Simulation summary

elpasolite cesium lithium yttrium chloride; DFT (PBEsol); static dielectric constant 10.0
AlIn2P2As in P3m1; DFT-LDA; theoretical band gap 0.62 eV
ordered Hf0.5Ti0.5Si2 in Amm2, [001] axis strained uniaxially by -1%; PET-MAD-S 1.6 (machine-learned potential); volume 15.0 Å³/atom
NbW2TiO8 in Pmmm, +3% strain along [010], no Poisson relaxation; DFT (PBE); density of states within about 0.4 eV of the Fermi level 0.500 states/eV per atom; energy relative to the unstrained cell 17.14 meV/atom; uniaxial stress, positive in tension 15.26 GPa
Cd3HgS2Se2 in Pmm2, +1.5% biaxial strain in the (100) plane; DFT (PBE); theoretical smallest direct gap 0.242 eV
MoTiN2 in P-3m1; MACE-MPA-0 (machine-learned potential); bulk modulus 341 GPa
ZrAl2BaO6 in P4/mmm; SCAN; volume 10.4 Å³/atom
Sr4ScNbSe8 in C2/m; DFT (PBE); theoretical band gap 0.00 eV
zinc metastannate (ZnSnO3) in C2/m, +3.6% strain along [010], no Poisson relaxation; r2SCAN meta-GGA; theoretical band gap 1.26 eV [expt.: ZnSnO3 (phase not stated): band gap 3.5 eV (1e+20 carriers per cm³)]
ZrSSe in P3m1; optB88-vdW (remark: without LO-TO splitting); highest zone-center phonon 307 cm-1
AuZnH2 in P4/mmm; PET-OMAD-S (machine-learned potential) (remark: doubtful: it relaxed to a cell whose proportions differ from the given one's by over 8%); lowest optical phonon at the zone centre (negative if imaginary) -525.8 cm⁻¹
GeSiN2O in P21, (100) biaxial strain, ε = +3%; DFT (PBEsol); theoretical band gap 3.12 eV